DFT results

## Σ11(554)/(1̄1̄8)[11̄0] asymmetric tilt GB in fcc Cu
DFT-PBEsol results
remark: the same calculation in r2SCAN missed its lab check; may depend on the cell's size
grain boundary energy: 0.696 J/m²

## amorphous 4:2:3 indium-gallium-zinc oxide, Ga atom (bonded to 4 O; 3.82 Å from the defect) at an O vacancy (charge +2; the missing O was bonded to 2 In, 1 Ga and 1 Zn; nearest metals Ga at 2.0 Å, In at 2.1 Å, In at 2.5 Å, Zn at 2.6 Å and Zn at 3.2 Å)
LAK on r²SCAN geometries results
remark: such values missed their lab check; a learned potential made the glass
quadrupole coupling C_Q of ⁷¹Ga: 18.0 MHz